orthorhombic strontium scandate (#62), O self-interstitial, optimal growth conditions for forming the defect; r2SCAN with HSE06 band edges (remark: further charges may be stable); E_form (EF at midgap): 2.25 eV
NaFe3Al6Si6O21(BO3)3F (R3m), F migration by the interstitial mechanism, charge: -1, path: the easiest; r2SCAN+U on a learned potential's paths; migration energy barrier: 1.79 eV